Computed values

mercury zinc telluride Hg2ZnTe3, (010)-oriented film, approx. thickness: 13 Å, orientation: {110} (parent cubic basis) by HSE06@PBE => calculated smallest direct gap 1.417 eV
cubic ClCsO4(001) in #216, 8.1-Å-thick slab by PBE0@PBE => calculated smallest direct gap 8.098 eV
monoclinic Ga2O3(100), 17.9-Å-thick slab by HSE06@PBE => calculated smallest direct gap 4.012 eV; vs experiment: bulk Ga2O3 (β, C2/m): smallest direct gap = 4.9 eV (ARPES)
zinc oxide ZnO, (110)-oriented film, t ≈ 9 Å, outermost Zn atoms replaced with Mg by PBEsol => calculated smallest direct gap 0.805 eV
rhombohedral indium gallium selenide InGaSe2 in #160 by HSE06@PBE => calculated smallest direct gap 0.962 eV
rhombohedral In2SSe in #160, two-dimensional crystal, 2-layer by HSE06@PBE => calculated smallest direct gap 1.905 eV
CdHgTe2 in R3m, (11-20) surface, 6.9 Å film by WC => calculated smallest direct gap 1.112 eV
Zn2STe in P3m1, (11-20) surface, 6.1 Å film by HSE06 => calculated smallest direct gap 3.157 eV